We ran r2SCAN on LiMn6Ge4Si2 (space group P6/mmm, No. 191) and found that its formation enthalpy is -0.19 eV atom⁻¹.

When MnNi3 (space group I4/mmm) is calculated with r2SCAN, the magnetization M is 1.41 Bohr magnetons per atom. When MnNi3 (Cu3Au type, Pm-3m) is measured, the saturation moment per atom is 1.1 μB (0 K, ordered state).

When Mg3FeO4 (space group C2/m, No. 12) is calculated with r²SCAN+U, the calculated band gap is 2.72 eV.

We ran r2SCAN on Ca2Ni3Si8 (space group Amm2, No. 38) and found that its atomic volume is 15.7 Å^3/atom.

When ThPtSn (space group F-43m, No. 216) is calculated with HSE06, the calculated smallest direct gap is 1.24 eV.

We ran r²SCAN+rVV10 on SrCl2·2H2O (space group C2/c, No. 15) and found that its magnetization M is 0.00 Bohr magnetons per atom.

When WOCl3 (tungsten oxytrichloride) (space group Imm2, No. 44) is calculated with HSE06, the calculated band gap is 1.39 eV.

We ran r2SCAN on MoO(PO4) (space group P4/n) and found that its formation enthalpy is -2.23 eV atom⁻¹.